{"formula": "Ga2In3P2As3", "sg": "Imm2", "xc": "HSE06 hybrid DFT", "formation energy from the elements [eV atom⁻¹]": -0.38}
{"formula": "SnIn4Se7", "sg": "P-3m1", "xc": "rev-vdW-DF2", "remark": "doubtful", "volume [Å^3/atom]": 25.8}
{"formula": "coesite (SiO2)", "sg": "C2/c", "case": "-2.4% uniaxial strain along [001]", "experiment": "unstrained SiO2 (phase not stated): band gap = 9.0 eV (300 K)", "xc": "DFT-LDA", "remark": "doubtful: a label or description may not fit the structure that was computed", "calculated VBM–CBM gap [eV]": 5.65}
{"formula": "Cd4ZnSe5", "sg": "I-4", "case": "-2.4% biaxial strain in the (001) plane", "xc": "r2SCAN meta-GGA", "harmonic average of the effective mass of holes over crystal directions [m_0]": 0.237, "strain energy Es [meV atom⁻¹]": 5.448, "average in-plane stress (tensile positive) [GPa]": -1.258}
{"formula": "C12H12N2Te2", "sg": "P-1", "case": "at 8 gigapascals", "xc": "HISS", "average electron effective mass [m_0]": 0.61}
{"formula": "Ga4N2PAs", "sg": "P3m1", "case": "P3m1 order with 10% unlike pairs", "xc": "HSE06 hybrid DFT", "calculated VBM–CBM gap [eV]": 0.00}
{"formula": "Ti2Zr2C3", "sg": "C2/m", "xc": "BLYP", "D(E) averaged from about 0.2 eV below to about 0.2 eV above EF [states/eV per atom]": 0.456}
{"formula": "Mn2PbCl6", "sg": "P-31m", "case": "uniaxial strain ∥ [0001]: +2%, transverse dimensions constant", "xc": "DFT-LDA", "maximum site-projected spin moment [Bohr magnetons]": 4.260, "magneto-crystalline anisotropy energy per atom (positive values indicate an easy axis) [meV atom⁻¹]": -0.051, "E_MCA/V (easy axis positive) [MJ/m³]": -0.322, "orbital contribution to the magnetic moment of the most magnetic element [Bohr magnetons]": 0.009}
{"formula": "Mn2Cd5Ga", "sg": "Pbam", "xc": "MS0", "remark": "doubtful: it includes the strain energy of another functional's geometry", "formation energy from the elements [eV atom⁻¹]": 0.05}
{"formula": "infinite-layer YNiO2", "sg": "P4/mmm", "xc": "MACE-MPA-0 (machine-learned potential)", "GH [GPa]": 74.34, "Hill-averaged Young's modulus [GPa]": 194.6, "elastic constant C11 [GPa]": 346.0, "elastic constant C12 [GPa]": 135.6, "elastic constant C13 [GPa]": 75.94, "elastic constant C33 [GPa]": 279.1}
{"formula": "ZnPd3Mg4", "sg": "R-3m", "xc": "r2SCAN meta-GGA", "volume [Å^3/atom]": 16.1}
{"formula": "Zn3Cd2Se5", "sg": "I-4m2", "case": "under biaxial strain of +3.6% in the (001) plane, other dimensions fixed", "xc": "RS-DDH", "calculated direct gap Eg,dir [eV]": 1.633}
{"formula": "stannite-type ZnCu2GeTe4", "case": "shear strain of +1.12% between the [001] and [100] directions", "xc": "DFT (PBEsol)", "calculated VBM–CBM gap [eV]": 0.00}
{"formula": "In4HgSb4Se", "sg": "R3m", "xc": "r2SCAN meta-GGA", "crystallographic density Dx [g cm⁻³]": 5.942, "mean distance to the closest neighbouring atom [Å]": 2.769, "lattice parameter along the a axis [Å]": 4.610, "lattice constant c [Å]": 55.85, "Se-site bond length averaged over the 4 nearest neighbours [Å]": 2.773}
{"formula": "C6H11AuCl2S3", "sg": "P212121", "case": "uniaxial [001] strain of -1%", "xc": "HSE06+D3", "calculated VBM–CBM gap [eV]": 4.63}
{"formula": "Fe7Rh", "sg": "Fm-3m", "xc": "MACE-MPA-0 (machine-learned potential)", "volume [Å^3/atom]": 12.4}